Computed values

uncovered, distorted (100) face of TaN in its cubic phase, O atom (in ClMoO2; bonded to Mo, and to Ta of the surface; one of 2 alike) of the adsorbed product of the step MoO2Cl2 → MoO2Cl* + Cl*, coverage 0.65 per nm²; r²SCAN ΔSCF on r²SCAN+rVV10 geometries (remark: not checked against measurements; the thin slab distorts; the surface is metastable, as it has a lower form; the program warned about the relaxation's electronic state; the slab is probably too thin, so it may be 0.4 eV off; the product may have lower forms); core-level O 1s binding-energy shift (relative to O bonded to Mo in gaseous MoO2Cl2, after adding the adsorbate-free surface's work function): -5.08 eV; initial-state part of the O 1s shift (relative to O bonded to Mo in gaseous MoO2Cl2, after adding the adsorbate-free surface's work function): -2.42 eV; final-state (screening) part of the O 1s shift (relative to O bonded to Mo in gaseous MoO2Cl2, after adding the adsorbate-free surface's work function): -2.66 eV
P on the Si site at the tetragonal MoSi2(110)/Ti(0001) coincidence interface, one solute atom per 0.71 nm², matched at 4:9 surface cells, rotated by 0.1°, Ti strained by 2.8% and 2.5%; r2SCAN meta-GGA (remark: this method missed its lab check; an idealized interface, with no sites tried inside the Ti; a lower structure may exist; a lower, rearranged form isn't counted; the conductor would break within itself first); Rice-Wang change in the work of separation per solute atom (negative if embrittling) (solute on the Ti fracture surface): -0.49 eV; change in the work of separation per area (solute on the Ti fracture surface): -0.11 J/m²
single In adatom at a type-A step edge (square microfacet) of Cu(111); r²SCAN+rVV10 (remark: this method missed its lab check on metal adatoms); adsorption energy at the step's foot, from the free atom (negative if bound): -3.514 eV
non-crystalline In-Ga oxide of metal composition In:Ga = 1:5, H atom (neighbours Ga at 1.58 Å (which has 4 O), Ga at 2.11 Å (4 O); nearest O at 2.34 and 2.39 Å) at interstitial H (charge -1; as H on metal; nearest metals Ga at 1.6 Å, Ga at 2.1 Å, In at 2.9 Å, Ga at 3.0 Å and Ga at 3.0 Å); r2SCAN meta-GGA (remark: such values missed their lab check, which had only other elements; a learned potential made the glass; usually not the lowest form at this charge); quadrupole coupling C_Q of ²H: 0.072 MHz; field-gradient asymmetry η: 0.11
bare Co(0001) slab, surface Co atom (bonded to 9 Co, and to O and C of the adsorbate; 0.1 Å above the adsorbate-free surface's top heavy atom) beside the adsorbed product of the step OMe* → O* + CH3* (earlier: OMe is adsorbed alone), coverage 1.19 per nm²; r²SCAN ΔSCF on r²SCAN+rVV10 geometries (remark: the product may have lower forms; about the mean of a spin-split line); core-level Co 2p3/2 binding-energy shift (relative to the substrate's own line): -0.05 eV; initial-state part of the Co 2p3/2 shift (relative to the substrate's own line): -0.09 eV; final-state (screening) part of the Co 2p3/2 shift (relative to the substrate's own line): 0.04 eV
H2 on Rh(211) in the presence of preadsorbed acac (2.2 ligands/nm²), 1.78 nm² cell, acac: acetylacetonate; optB88-vdW//rev-vdW-DF2 (remark: a rough estimate, and no saddle); energy to press the molecule through the layer, relative to the gas: 0.19 eV
oxygen vacancy near the HfO2/GaN(0001) interface, 3.3 Å into the amorphous HfO2 from interface 1, the Ga face, (0001), of GaN against HfO2, at a site bonded to 4 Hf; HSE06 hybrid DFT (remark: one site in one model); net spin moment (charge state +1): 1 μB; shortest distance across the vacancy, Hf-Hf (charge state +1): 3.31 Å; largest Hirshfeld spin of one atom, on Hf (charge state +1): 0.22 μB
HfF4(-111) surface, reaction Hf(CH3)* + F* + Al(CH3)3(g) → Hf(CH3)2* + AlF(CH3)2(g) at a top Hf atom (originally bonded to 6 F), 1.78 nm² cell; rev-vdW-DF2//r²SCAN+rVV10 (remark: not checked against measurements); reaction energy of the ligand's uptake: 0.32 eV